Simulation summary

We ran DFT (r2SCAN) on the (H_i–H_i) defect complex in alpha-tin monoxide (P4/nmm, #129) (charge 0, C4v symmetry, local vibrational mode: the highest of 3, mainly a stretch of H-H) (remark: the neighbours' giving way would lower it by roughly 1%) and found that its ν_anh(0→1) of the uncoupled mode is 3773 cm⁻¹, its anharmonic v = 0 → 2 transition wavenumber is 7244 cm⁻¹, its anharmonic v = 0 → 1 transition wavenumber on deuteration of both H sites is 2731 cm⁻¹, its anharmonicity-corrected H/D isotopic wavenumber ratio is 1.381 and its relative frequency shift due to anharmonicity Δν_anh/ν_harm is -7.2 %.

When the (V_Cd–H_i) defect complex in cadmium telluride (charge +1, Cs symmetry, local vibrational mode: the highest of 3 found about its light atoms, mainly a stretch of Te-H) is calculated with DFT (r2SCAN), the ν_anh(0→1) of the uncoupled mode is 1987 cm⁻¹, the anharmonic v = 0 → 2 transition wavenumber is 3882 cm⁻¹, the ν_anh(0→1) with D replacing H is 1430 cm⁻¹, the anharmonicity-corrected H/D isotopic wavenumber ratio is 1.390 and the relative frequency shift due to anharmonicity Δν_anh/ν_harm is -4.3 %.